crystal	system	functional	remark	result
α-cristobalite SiO2(101) with 4.9 Q3 silanols (single Si-OH) per nm²	reaction O-Mn(EtCp)* + H2O + H2O → O-Mn(OH)* + EtCpH + H2O (co-reactant's ligand exchange; following O-H* + Mn(EtCp)2 → O-Mn(EtCp)* + EtCpH; the grafted Mn is bonded to one O and one OH of the surface), periodic surface cell, 1.63 nm²	transition-state theory on RPBE//r2SCAN+rVV10	r2SCAN+rVV10 missed its lab check on barriers	log k (base 10, s⁻¹) referenced to the adsorbed state, T = 100 °C 0.6; log k (base 10, s⁻¹) referenced to the adsorbed state, T = 200 °C 3.0; log k (base 10, s⁻¹) referenced to the adsorbed state, T = 300 °C 4.6; log k (base 10, s⁻¹) referenced to the adsorbed state, T = 400 °C 5.7
β-Si3N4(0001) slab with 6.0 NH2 and 6.0 NH surface sites per nm²	reaction N-Zr(C5H5)(NH2)2* + NH3 → N-Zr(NH2)3* + CpH (co-reactant's ligand exchange; following N-H* + ZrCp(NMe2)3 → N-Zr(C5H5)(NMe2)2* + HNMe2 and then N-Zr(C5H5)(NMe2)2* + NH3 → N-Zr(C5H5)(NH2)(NMe2)* + HNMe2 and then N-Zr(C5H5)(NH2)(NMe2)* + NH3 → N-Zr(C5H5)(NH2)2* + HNMe2; the grafted Zr is bonded to one NH of the surface), slab area 1.50 nm² per cell	transition-state theory on HSE06-D3(BJ)//r2SCAN+rVV10	r2SCAN+rVV10 missed its lab check on barriers; a higher saddle may lie on the way	decadic logarithm of the unimolecular rate constant (s⁻¹) for reaction of the adsorbed complex at 300 °C -2.4; decadic logarithm of the unimolecular rate constant (s⁻¹) for reaction of the adsorbed complex at 400 °C 0.1
Si(100)(2×1) with two H atoms per dimer (one on each Si)	etch step (*Si)SiI3 → *SiI + SiI2(g) (SiI2 leaving; once the site has reacted with 2 HI), supercell cross-section 1.18 nm²	transition-state theory on rev-vdW-DF2//r2SCAN+rVV10	r2SCAN+rVV10 missed its lab check on barriers; the products lie above the transition state	log10 rate constant for passage through the transition state (s⁻¹, T = 25 °C) -3.8; log10 rate constant for passage through the transition state (s⁻¹, T = 250 °C) 3.5; log10 rate constant for passage through the transition state (s⁻¹, T = 600 °C) 7.4